Simulation summary

r2SCAN+rVV10 predicts that Al4TiGeO10 [Amm2, No. 38] has an energy of formation of -3.1 eV per atom. MACE-MPA-0 (machine-learned potential) gives Hf3Se [I-4, No. 82] an energy of formation of -0.6 eV per atom. r2SCAN+SOC gives CdZn4SeTe4 [R3m, No. 160] (remark: doubtful: it includes the strain energy of another functional's geometry) an energy of formation of -0.6 eV per atom. BEEF-vdW gives Bi3SbTe6 [P21/m] (remark: doubtful: it includes the strain energy of another functional's geometry) an energy of formation of -0.1 eV per atom. r2SCAN predicts that Ag6Al [R-3, No. 148] has an energy of formation of 0.0 eV per atom. r2SCAN predicts that Sc2SbAsO8 [P-1] has an energy of formation of -2.5 eV per atom. r2SCAN predicts that NaCrSe2 [R3m, No. 160] has an energy of formation of -1.1 eV per atom. LDA gives Sc3NiZn2 [P4/mmm] (remark: doubtful: it includes the strain energy of another functional's geometry) an energy of formation of -0.4 eV per atom. TM predicts that RuRh8 [I4/mmm, No. 139] (remark: doubtful: it includes the strain energy of another functional's geometry) has an energy of formation of 0.0 eV per atom. PBEsol predicts that ZnCd3Se4 [Amm2, No. 38] has an energy of formation of -0.5 eV per atom. HSE06 predicts that Fe2Ni3Al3 [Amm2] (remark: doubtful: it includes the strain energy of another functional's geometry) has an energy of formation of -0.5 eV per atom. PET-OMat-S (machine-learned potential) gives Y4RhAl [F-43m, No. 216] an energy of formation of -0.5 eV per atom. r2SCAN predicts that Ta2SnO6 [C2/m] has an energy of formation of -2.6 eV per atom. HSE06 gives Be3Zn4Te7 [R3m, No. 160] (remark: doubtful: it includes the strain energy of another functional's geometry) an energy of formation of -0.5 eV per atom. HSE06 gives AlInGa3P5 [Cm, No. 8] an energy of formation of -0.5 eV per atom. MACE-MPA-0 (machine-learned potential) gives TiTaAlN [P-6m2, No. 187] an energy of formation of -1.0 eV per atom. HSE06 gives Rb2AsOF5 [I4mm, No. 107] an energy of formation of -2.4 eV per atom. MS0 predicts that BaCaGa6SiGe [Amm2, No. 38] (remark: doubtful: it includes the strain energy of another functional's geometry) has an energy of formation of -0.3 eV per atom. vdW-DF3-opt2 predicts that Y3RhAl3Sn2 [P-62m, No. 189] (remark: doubtful: it includes the strain energy of another functional's geometry) has an energy of formation of -0.8 eV per atom. r2SCAN+D3(BJ) gives Lu3Sb3TeO12 [P1, No. 1] an energy of formation of -2.4 eV per atom. r2SCAN predicts that Ga2Al2PSb3 [Cm, No. 8] has an energy of formation of -0.3 eV per atom. PBEsol predicts that Sc2Pt4AlSi [Amm2, No. 38] has an energy of formation of -1.2 eV per atom. SevenNet-0 (machine-learned potential) predicts that Cs2OsO2F4 [C2/m, No. 12] has an energy of formation of -2.1 eV per atom. MS2 gives Nb3GaC [Cmcm] (remark: doubtful: it includes the strain energy of another functional's geometry) an energy of formation of -0.6 eV per atom.